compound	case	functional	remark	binding energy E_b referenced to an isolated N atom, positive for a bound state, with the defect charge unchanged at 0 [eV]	binding energy of N relative to a free N atom (positive if bound), Fermi level at the CBM of amorphous InGaZnO4 [eV]
oxygen vacancy with incorporated nitrogen near the interface between amorphous SiO2 and the amorphous InGaZnO4 beneath it	a-InGaZnO4 side of interface 1, d = 3.3 Å	HISS	one site in one model; includes a wider rearrangement of the stack; not checked against measurements	3.59	4.85